Computed values

1. ordered K1.5Na0.5TcO4 in C2/m: r2SCAN meta-GGA mean atoms-in-molecules (AIM) basin volume for K 19.5 Å3, mean atoms-in-molecules (AIM) basin volume for Na 8.1 Å3, mean atoms-in-molecules (AIM) basin volume for Tc 11.9 Å3, mean atoms-in-molecules (AIM) basin volume for O 17.9 Å3
2. NiRh2Ir3 in C2/c: r2SCAN meta-GGA calculated E_gap 0.00 eV
3. CaLaNi2Ge4 in Amm2: r2SCAN meta-GGA formation energy per atom -0.68 eV per atom
4. Sc6Pd5Ge in Immm: r2SCAN meta-GGA bulk modulus B_0 116 GPa